| Formula | System | Functional | Remark | Most stable coverage by energy per molecule (among 3.47, 3.97 and 4.63) [molecules/nm²] |
|---|---|---|---|---|
| bare Ag(111) | ordered monolayer of the carboxylic acid C13H10O2 (R-COOH → RCOO* + ½ H2, R = biphenyl-4-yl) | r2SCAN+rVV10 on rev-vdW-DF2 geometries | this kind of calculation missed its lab check | 4.63 |